Calculated properties

crystal, system, theory, remark, result
reaction chain-C6* → 2 CCC* on Si-terminated C54-TiSi2(111), chain-C6: a chain of bare carbon atoms, optB88-vdW//rev-vdW-DF2, not checked against measurements; the surface itself rearranges, ΔE of reaction with adsorbates at infinite separation 0.00 eV
CH2CCHCCH adsorbed on the Ni/Si-terminated NiSi(111) surface, -, detailed balance with unit sticking on r2SCAN+rVV10//rev-vdW-DF2, the same calculation in rev-vdW-DF2 missed its lab check on binding energies, "desorption rate constant at 200 °C, log10(k/s⁻¹) -30.9; desorption rate constant at 300 °C, log10(k/s⁻¹) -22.0; desorption rate constant at 400 °C, log10(k/s⁻¹) -15.7"
α-Ge, "N on a lattice site (N_Ge), at the measured lattice, charge 0, spin 1/2, about C3v symmetry, nucleus: N with 4 Ge at 2.10 to 2.13 Å, part of the defect, 2.12 Å from the atom with the most spin", r2SCAN on HSE06 geometries, probably depends on the cell's size; sensitive to the k-mesh, ¹⁴N quadrupole coupling constant e²qQ/h 0.20 MHz; Voronoi atomic spin population ρ 0.076 electrons
amorphous InGaZnO4 quenched at 270 K/ps, "O atom (bonded to 3 In and 1 Ga; to 2 In and 1 Ga without the defect; 2.53 Å from the defect) at an O vacancy holding one H (charge -1; as H on metal; the missing O was bonded to 1 In, 1 Ga and 2 Zn; nearest metals Zn at 1.7 Å, Zn at 1.8 Å, Ga at 1.8 Å, In at 2.6 Å and Zn at 3.3 Å)", r²SCAN, "not checked against measurements; a learned potential made the glass; it may ionize in a larger cell; metals trap two of the electrons, and in HSE06 such forms are almost never as stable as charge +1; without the cell's charged background, about 0.2 eV higher per unit of positive charge; with the core hole its sign may differ", "initial-state O 1s core-level binding energy shift relative to the O average in the defect-free film 0.10 eV; ΔEB(O 1s, initial state) with respect to the same site in the defect-free cell 0.13 eV"
gas-phase EI fragmentation pathway MoO2F2 + e⁻ → MoOF2 + O⁺ + 2e⁻, -, ωB97M-V//ωB97X-D3(BJ), not checked against measurements, thermochemical threshold at 0 K 19.85 eV
reaction SbCl4(g) + e⁻ → SbCl3(g) + Cl⁻(g), -, CCSD(T)//ωB97X-D3(BJ), not checked against measurements, thermochemical threshold at 0 K -2.69 eV
Ru(0001) slab with H adatoms in threefold fcc sites at full monolayer coverage, "surface Ru atom (bonded to 4 H and 9 Ru; 0.1 Å above the adsorbate-free surface's top heavy atom) beside adsorbed atomic N, θ = 0.99 nm⁻²", PBEsol ΔSCF on r2SCAN+rVV10 geometries, "at best metastable, as a reacted form is lower; a bond of the surface opens", "Ru 3d5/2 binding energy (referenced to the Fermi level, calibrated to one measured line) 279.87 eV; ΔEB(Ru 3d5/2) relative to the substrate line -0.12 eV"
"freestanding (001) film of orthorhombic TiO2 (brookite, space group Pbca) with a thickness of 4 cation layers", "indices based on a 9.2 × 5.4 × 5.1 Å unit cell, bare surfaces", HSE06 on r2SCAN+rVV10 geometries, not checked against measurements, surface energy γ (mean of both faces) 1.06 J m⁻²; absolute vacuum-level difference between the two surfaces 0.00 eV